Calculated properties

Sr3SnS4 [Pmm2]
functional: r²SCAN+rVV10
field gradient Vzz (Sn): 6.62 ×10²¹ V/m²
field gradient's asymmetry (Sn): 0.42

GaMoHf2 [No. 123]
functional: r²SCAN
field gradient Vzz (Hf): -13.9 ×10²¹ V/m²
field gradient's asymmetry (Hf): 0.93
quadrupole coupling size (Hf): 1135 MHz
highest NQR line (Hf): 220 MHz
field gradient Vzz (Mo): -5.12 ×10²¹ V/m²
field gradient's asymmetry (Mo): 0.00

SrGa3Al4 [P4/mmm]
functional: r²SCAN
field gradient Vzz (Sr): 1.28 ×10²¹ V/m²
field gradient's asymmetry (Sr): 0.00
quadrupole coupling size (Sr): 9.46 MHz
highest NQR line (Sr): 1.58 MHz
field gradient Vzz (Al): -1.46 ×10²¹ V/m²
field gradient's asymmetry (Al): 0.36

SrCoAs2O7 [P21/c]
functional: r²SCAN+U
field gradient Vzz (Sr): 3.05 ×10²¹ V/m²
field gradient's asymmetry (Sr): 0.69
quadrupole coupling size (Sr): 22.5 MHz
highest NQR line (Sr): 3.60 MHz
field gradient Vzz (Co): 8.44 ×10²¹ V/m²
field gradient's asymmetry (Co): 0.88

BeCd3Te4 [No. 121]
functional: r²SCAN+rVV10
field gradient Vzz (Be): 0.00 ×10²¹ V/m²
field gradient Vzz (Te): 2.31 ×10²¹ V/m²
field gradient's asymmetry (Te): 0.93

CuCo3La2Ge4 [No. 115]
functional: r²SCAN
field gradient Vzz (La): 1.93 ×10²¹ V/m²
field gradient's asymmetry (La): 0.97
quadrupole coupling size (La): 9.59 MHz
highest NQR line (La): 1.85 MHz
field gradient Vzz (Cu): 0.36 ×10²¹ V/m²
field gradient's asymmetry (Cu): 0.01

C8H14N4OS [P-1]
functional: r²SCAN+rVV10
field gradient Vzz (O): -15.2 ×10²¹ V/m²
field gradient's asymmetry (O): 0.21
quadrupole coupling size (O): 9.39 MHz
highest NQR line (O): 2.79 MHz
field gradient Vzz (S): -21.7 ×10²¹ V/m²
field gradient's asymmetry (S): 0.90

Rh2Fe3Y2B4 [No. 69]
functional: r²SCAN
field gradient Vzz (Y): -9.01 ×10²¹ V/m²
field gradient's asymmetry (Y): 0.26
field gradient Vzz (Rh): 7.30 ×10²¹ V/m²
field gradient's asymmetry (Rh): 0.03
field gradient Vzz (B): 0.80 ×10²¹ V/m²
field gradient's asymmetry (B): 0.52

Sc6Ge2PSe3 [No. 12]
functional: r²SCAN
field gradient Vzz (Ge): -0.48 ×10²¹ V/m²
field gradient's asymmetry (Ge): 0.12
quadrupole coupling size (Ge): 2.29 MHz
highest NQR line (Ge): 0.381 MHz
field gradient Vzz (P): -0.37 ×10²¹ V/m²
field gradient's asymmetry (P): 0.26

CuPtO2 [Pmmm]
functional: r²SCAN+U
field gradient Vzz (Cu): 4.43 ×10²¹ V/m²
field gradient's asymmetry (Cu): 0.23
quadrupole coupling size (Cu): 23.5 MHz
highest NQR line (Cu): 11.9 MHz
field gradient Vzz (O): -5.34 ×10²¹ V/m²
field gradient's asymmetry (O): 0.50

CdTlKGeTe4 [No. 23]
functional: r²SCAN+rVV10
field gradient Vzz (Te): 47.5 ×10²¹ V/m²
field gradient's asymmetry (Te): 0.52

PtIrCa6 [No. 163]
functional: r²SCAN
field gradient Vzz (Ca): -3.74 ×10²¹ V/m²
field gradient's asymmetry (Ca): 0.23
quadrupole coupling size (Ca): 3.69 MHz
highest NQR line (Ca): 0.787 MHz

RuMn8Mo3 [No. 156]
functional: r²SCAN
field gradient Vzz (Ru): -1.40 ×10²¹ V/m²
field gradient's asymmetry (Ru): 0.15
quadrupole coupling size (Ru): 15.5 MHz
highest NQR line (Ru): 4.64 MHz

CuIrScSi2 [No. 119]
functional: r²SCAN
field gradient Vzz (Sc): -0.06 ×10²¹ V/m²
field gradient's asymmetry (Sc): 0.00
quadrupole coupling size (Sc): 0.337 MHz
highest NQR line (Sc): 0.072 MHz
field gradient Vzz (Cu): 3.36 ×10²¹ V/m²
field gradient's asymmetry (Cu): 0.00

Y2FeRh2Ir2B4 [Fmmm]
functional: r²SCAN
field gradient Vzz (B): 0.76 ×10²¹ V/m²
field gradient's asymmetry (B): 0.91
quadrupole coupling size (B): 0.750 MHz
highest NQR line (B): 0.423 MHz

Zr3Pd2Zn4 [Cccm]
functional: r²SCAN
field gradient Vzz (Pd): 9.33 ×10²¹ V/m²
field gradient's asymmetry (Pd): 0.04
quadrupole coupling size (Pd): 149 MHz
highest NQR line (Pd): 44.6 MHz

ZrCu2Te2Se [No. 12]
functional: r²SCAN
field gradient Vzz (Zr): -5.59 ×10²¹ V/m²
field gradient's asymmetry (Zr): 0.03
quadrupole coupling size (Zr): 23.8 MHz
highest NQR line (Zr): 7.14 MHz
field gradient Vzz (Se): -16.6 ×10²¹ V/m²
field gradient's asymmetry (Se): 0.17

TlH2I3 [No. 15]
functional: r²SCAN+rVV10
field gradient Vzz (Tl): 8.52 ×10²¹ V/m²
field gradient's asymmetry (Tl): 0.65
field gradient Vzz (H): 0.75 ×10²¹ V/m²
field gradient's asymmetry (H): 0.03
quadrupole coupling size (H): 0.052 MHz
highest NQR line (H): 0.039 MHz

Ir2KF11 [No. 140]
functional: r²SCAN
field gradient Vzz (K): 0.74 ×10²¹ V/m²
field gradient's asymmetry (K): 0.01
quadrupole coupling size (K): 1.07 MHz
highest NQR line (K): 0.536 MHz

SnNi2Ge [No. 187]
functional: r²SCAN
field gradient Vzz (Ni): -2.36 ×10²¹ V/m²
field gradient's asymmetry (Ni): 0.00
quadrupole coupling size (Ni): 9.24 MHz
highest NQR line (Ni): 4.62 MHz
field gradient Vzz (Sn): 8.50 ×10²¹ V/m²
field gradient's asymmetry (Sn): 0.00

AmGa2Cl8 [No. 13]
functional: r²SCAN+rVV10
field gradient Vzz (Ga): -1.76 ×10²¹ V/m²
field gradient's asymmetry (Ga): 0.44
quadrupole coupling size (Ga): 7.29 MHz
highest NQR line (Ga): 3.76 MHz

CaLaAgTe2Se [Cmcm]
functional: r²SCAN+rVV10
field gradient Vzz (Se): -11.3 ×10²¹ V/m²
field gradient's asymmetry (Se): 0.85

TaTiGeC [No. 187]
functional: r²SCAN
field gradient Vzz (Ti): 0.86 ×10²¹ V/m²
field gradient's asymmetry (Ti): 0.00
quadrupole coupling size (Ti): 5.16 MHz
highest NQR line (Ti): 1.11 MHz
field gradient Vzz (Ta): 4.82 ×10²¹ V/m²
field gradient's asymmetry (Ta): 0.00

Cs2SrN12 [No. 63]
functional: r²SCAN
field gradient Vzz (Sr): 3.51 ×10²¹ V/m²
field gradient's asymmetry (Sr): 0.60
quadrupole coupling size (Sr): 25.9 MHz
highest NQR line (Sr): 4.18 MHz

CaGeN2 [No. 33]
functional: r²SCAN
field gradient Vzz (Ca): -4.17 ×10²¹ V/m²
field gradient's asymmetry (Ca): 0.38
quadrupole coupling size (Ca): 4.11 MHz
highest NQR line (Ca): 0.869 MHz
field gradient Vzz (Ge): -2.83 ×10²¹ V/m²
field gradient's asymmetry (Ge): 0.78

CaSiO3 [No. 15]
functional: r²SCAN
field gradient Vzz (Si): -4.82 ×10²¹ V/m²
field gradient's asymmetry (Si): 0.48

SrAlAmO4 [I4mm]
functional: r²SCAN
field gradient Vzz (Sr): -3.61 ×10²¹ V/m²
field gradient's asymmetry (Sr): 0.40
quadrupole coupling size (Sr): 26.6 MHz
highest NQR line (Sr): 4.38 MHz
field gradient Vzz (Al): 1.59 ×10²¹ V/m²
field gradient's asymmetry (Al): 0.11

IrAlScO6 [No. 163]
functional: r²SCAN
field gradient Vzz (Sc): -0.91 ×10²¹ V/m²
field gradient's asymmetry (Sc): 0.12
quadrupole coupling size (Sc): 4.86 MHz
highest NQR line (Sc): 1.04 MHz
field gradient Vzz (Al): 0.35 ×10²¹ V/m²
field gradient's asymmetry (Al): 0.29

Chevrel-phase Mo6NdSe8
functional: r²SCAN
field gradient Vzz (Mo): -3.36 ×10²¹ V/m²
field gradient's asymmetry (Mo): 0.64
quadrupole coupling size (Mo): 1.79 MHz
highest NQR line (Mo): 0.502 MHz

CePaCo2P2 [P-3m1]
functional: r²SCAN
field gradient Vzz (Co): 6.86 ×10²¹ V/m²
field gradient's asymmetry (Co): 0.00
quadrupole coupling size (Co): 69.7 MHz
highest NQR line (Co): 14.9 MHz
field gradient Vzz (P): -0.66 ×10²¹ V/m²
field gradient's asymmetry (P): 0.00

HgZrAs2O8 [No. 12]
functional: r²SCAN
field gradient Vzz (Zr): -3.91 ×10²¹ V/m²
field gradient's asymmetry (Zr): 0.90
quadrupole coupling size (Zr): 16.6 MHz
highest NQR line (Zr): 4.47 MHz
field gradient Vzz (As): 1.81 ×10²¹ V/m²
field gradient's asymmetry (As): 0.40

Tl2BaCr2O8 [R-3m]
functional: r²SCAN
field gradient Vzz (Tl): -1.59 ×10²¹ V/m²
field gradient's asymmetry (Tl): 0.00
field gradient Vzz (Ba): -19.1 ×10²¹ V/m²
field gradient's asymmetry (Ba): 0.00
quadrupole coupling size (Ba): 109 MHz
highest NQR line (Ba): 54.6 MHz